Computed values

amorphous In-Ga-Zn-O (In:Ga:Zn = 1:1:4), Ga atom (with a share of the trapped electrons; neighbours O at 1.88, 1.90 and 1.92 Å; nearest metal In at 2.58 Å; 1.55 Å from the defect) at an O vacancy with one H 4.2 Å away (charge -1; as H on metal; the missing O was bonded to 1 In and 3 Zn; the metals nearest to the vacant site are Ga at 1.5 Å, In at 1.8 Å, Zn at 2.5 Å, Zn at 2.6 Å and Zn at 3.3 Å) by DFT (r2SCAN) (remark: not checked against measurements; a learned potential made the glass; metals trap two of the electrons, and in HSE06 such forms are almost never as stable as charge +1; without the cell's charged background, about 0.2 eV higher per unit of positive charge; with the core hole its sign may differ) → initial-state contribution to the Ga 1s binding energy shift from the average over Ga atoms in the defect-free film 0.20 eV, initial-state gallium 1s core-electron binding energy minus that of the same atom without the defect 0.22 eV
Zn transport along the coincidence interface of Cu(111) with α-Al₂O₃(0001), Al-terminated, 13:4 coincidence cell, rotation angle 13.9°, Al₂O₃ strained by -4.2% and -4.2% by DFT (r2SCAN) (remark: this method missed its lab check; an idealized interface; metastable, as the host can rebuild around the defect; the cell's two interfaces act on each other across the thin layer) → migration energy of the Zn–vacancy pair on Cu sites along [1̄01] 1.45 eV, migration energy of the Zn–vacancy pair on Cu sites along [12̄1] 1.45 eV, Em^[1̄01] (Zn interstitial/interstitialcy) 0.86 eV, Em^[12̄1] (Zn interstitial/interstitialcy) 0.86 eV
a-InGaO (In:Ga = 1:1), O atom (bonded to 1 In and 2 Ga; 3.89 Å from the defect) at interstitial H (charge +1; as a hydroxyl; nearest metals Ga at 2.5 Å, In at 2.6 Å, In at 2.9 Å, Ga at 3.1 Å and Ga at 3.2 Å) by DFT (r2SCAN) (remark: such values missed their lab check; a learned potential made the glass) → ¹⁷O quadrupole coupling constant (C_Q) 4.60 MHz, quadrupolar asymmetry 0.37
SiGe (F-43m) with Tl on 1.56% of the Si sites (3.7×10²⁰ cm⁻³), ordered alloy, periodic array of neutral dopants, at the undoped r2SCAN lattice by DFT (r2SCAN) (remark: not checked against measurements) → ⟨Δa/a⟩ expected on full cell relaxation 0.167 %, linear lattice strain per unit dopant concentration 4.57 Å³, calculated shift in band-gap energy when only the dopants' lattice strain is included 0.008 eV
Al-terminated D0₂₃-ZrAl₃(110) with adsorbed Al(N(CH₃)₂)2Br by rev-vdW-DF2 → shortest Al_ads–Al_surf distance 2.81 angstrom, shortest Al–Zr bond length between adsorbate and surface 2.95 angstrom, shortest N–Al bond length between adsorbate and surface 2.02 angstrom, Al-Br bond length of the adsorbed species 2.38 angstrom, maximum Al-N bond length within the adsorbate 2.03 angstrom, maximum C-N bond length within the adsorbate 1.49 angstrom
gas-phase electron-impact dissociative ionization e + TiCl₄(AsH₃) → TiCl₄⁺ + AsH₃ + 2e by CCSD(T)//ωB97X-D3(BJ) (remark: not checked against measurements; some of this molecule's thresholds have a large triples correction) → 0 K thermochemical threshold energy 11.40 eV
(101) surface of α-cristobalite SiO₂ with 4.9 Q³ silanols/nm², gain peak (mostly the O-H stretch of weakly hydrogen-bonded OH bonded to Si; the higher in wavenumber of 2 such) in the infrared difference spectrum (after less before, reacting groups only, field normal to the surface, 20 cm-1 line width) of the step O-SiMe3* + BCl3 → O-BCl2* + SiMe3Cl (earlier: SiMe3(NMe2) binds at O-H and loses NMe2 as HNMe2), 1.6 nm² supercell by r2SCAN+rVV10 (remark: such values missed their lab check in r2SCAN+rVV10; the product may have lower forms) → vibrational frequency in the harmonic approximation 3820 cm^-1
gas-phase ion-pair formation e⁻ + LaH(OEt)2 → La(OEt)2⁺ + H⁻ + e⁻ by ωB97M-V//ωB97X-D3(BJ) (remark: not checked against measurements) → 0 K thermochemical threshold energy 6.79 eV